Task: estimate the r²SCAN result for BaNb2O3(PO4)2 (R-3m).
Answer: distance to the next valence band 0.00 eV

Q: What does r2SCAN+U+rVV10 shifted to the HSE06 gap give for MnGe3Br8 (R-3m)?
A: The refractive index at 589 nm (across c) is 2.49 and the refractive index at 589 nm (along c) is 2.36.

Task: estimate the r²SCAN result for Ba2In3Sn (Pmm2).
Answer: width of hyperbolic range 0.00 eV and mean interband ε2 from 800 to 2500 nm 15

Task: estimate the r²SCAN result for TaVGe4 (C2/m).
Answer: theoretical band gap 0.00 eV